Calculated properties

crystal, method, remark, "step-edge crossing barrier for a downward hop, referenced to the adatom at the upper edge [eV]", "step-down diffusion barrier via atomic exchange, relative to the upper-edge site [eV]"
a single Nb adatom at a B step (with a triangular microfacet) of Ti(0001), PBEsol, "the same calculation in r2SCAN+rVV10 missed its lab check on barriers; the adatom is metastable, as it's lower once it enters or rearranges the surface", 1.330, 0.136